Compound  Case  Method  Shortest N-Br distance [Å]  Br-N-Br angle [degrees]
gaseous NBr2⁻  triplet, in loosely held pieces, anion of: nitrogen dibromide  ωB97X-D3(BJ)  1.770  0